Calculated properties

We ran RPBE on the fcc Cu(111) / 7.5 O atoms per nm² / fcc Cu(111) junction (listed from the bottom up, close-packed rows parallel, the two leads aligned) (remark: the same calculation in r2SCAN missed its lab check; an idealized interface) and found that its work of separation (at the weakest cut) is 0.67 J/m².